Calculated properties

compound  space group  method  result
TiV2Mo6  C2/m, no. 12  r2SCAN  11 component of the elastic stiffness tensor in Voigt notation 329 GPa; 12 component of the elastic stiffness tensor in Voigt notation 174 GPa; 13 component of the elastic stiffness tensor in Voigt notation 202 GPa; 22 component of the elastic stiffness tensor in Voigt notation 351 GPa; 23 component of the elastic stiffness tensor in Voigt notation 186 GPa; 33 component of the elastic stiffness tensor in Voigt notation 313 GPa
TiCo2B4  Immm, no. 71  r2SCAN  11 component of the elastic stiffness tensor in Voigt notation 539 GPa; 12 component of the elastic stiffness tensor in Voigt notation 170 GPa; 13 component of the elastic stiffness tensor in Voigt notation 144 GPa; 22 component of the elastic stiffness tensor in Voigt notation 454 GPa; 23 component of the elastic stiffness tensor in Voigt notation 170 GPa; 33 component of the elastic stiffness tensor in Voigt notation 640 GPa
Cu2Mg(PO4)2  P1, no. 1  r2SCAN  45 component of the elastic stiffness tensor in Voigt notation -7.6 GPa; 46 component of the elastic stiffness tensor in Voigt notation 5.0 GPa; 56 component of the elastic stiffness tensor in Voigt notation -7.0 GPa
O1-NiO2  P-3m1  r2SCAN+U+rVV10  11 component of the elastic stiffness tensor in Voigt notation 401 GPa; 12 component of the elastic stiffness tensor in Voigt notation 93.1 GPa; 13 component of the elastic stiffness tensor in Voigt notation 23.9 GPa; 33 component of the elastic stiffness tensor in Voigt notation 47.1 GPa; 44 component of the elastic stiffness tensor in Voigt notation 13.8 GPa; 14 component of the elastic stiffness tensor in Voigt notation -8.6 GPa
Ba6Bi2Al12O27  R3  r2SCAN  15 component of the elastic stiffness tensor in Voigt notation 1.6 GPa
NbV3(PO4)6  P1, no. 1  r2SCAN+U  44 component of the elastic stiffness tensor in Voigt notation 51.5 GPa; 55 component of the elastic stiffness tensor in Voigt notation 47.9 GPa; 66 component of the elastic stiffness tensor in Voigt notation 59.4 GPa; 14 component of the elastic stiffness tensor in Voigt notation -15.2 GPa; 15 component of the elastic stiffness tensor in Voigt notation -9.9 GPa; 16 component of the elastic stiffness tensor in Voigt notation -2.6 GPa
HfSiO4  I41/amd  r2SCAN  11 component of the elastic stiffness tensor in Voigt notation 447 GPa; 12 component of the elastic stiffness tensor in Voigt notation 69.2 GPa; 13 component of the elastic stiffness tensor in Voigt notation 156 GPa; 33 component of the elastic stiffness tensor in Voigt notation 501 GPa; 44 component of the elastic stiffness tensor in Voigt notation 116 GPa; 66 component of the elastic stiffness tensor in Voigt notation 53.5 GPa
KAs  P212121, no. 19  r2SCAN+rVV10  44 component of the elastic stiffness tensor in Voigt notation 6.9 GPa; 55 component of the elastic stiffness tensor in Voigt notation 15.3 GPa; 66 component of the elastic stiffness tensor in Voigt notation 5.1 GPa
BaLaIn6  Pmm2, no. 25  r2SCAN  44 component of the elastic stiffness tensor in Voigt notation 23.8 GPa; 55 component of the elastic stiffness tensor in Voigt notation 17.3 GPa; 66 component of the elastic stiffness tensor in Voigt notation 21.2 GPa
Cr2RhB2  Immm, no. 71  r2SCAN  11 component of the elastic stiffness tensor in Voigt notation 385 GPa; 12 component of the elastic stiffness tensor in Voigt notation 135 GPa; 13 component of the elastic stiffness tensor in Voigt notation 119 GPa; 22 component of the elastic stiffness tensor in Voigt notation 500 GPa; 23 component of the elastic stiffness tensor in Voigt notation 47.2 GPa; 33 component of the elastic stiffness tensor in Voigt notation 267 GPa
Sc4Se3S  Cmmm  r2SCAN  11 component of the elastic stiffness tensor in Voigt notation 153 GPa; 12 component of the elastic stiffness tensor in Voigt notation 34.1 GPa; 13 component of the elastic stiffness tensor in Voigt notation 88.5 GPa; 22 component of the elastic stiffness tensor in Voigt notation 200 GPa; 23 component of the elastic stiffness tensor in Voigt notation 37.2 GPa; 33 component of the elastic stiffness tensor in Voigt notation 147 GPa
SrGa2Si2O8  C2/c  r2SCAN  44 component of the elastic stiffness tensor in Voigt notation 14.9 GPa; 55 component of the elastic stiffness tensor in Voigt notation 40.2 GPa; 66 component of the elastic stiffness tensor in Voigt notation 16.2 GPa; 15 component of the elastic stiffness tensor in Voigt notation 10.0 GPa; 25 component of the elastic stiffness tensor in Voigt notation -16.2 GPa; 35 component of the elastic stiffness tensor in Voigt notation -2.3 GPa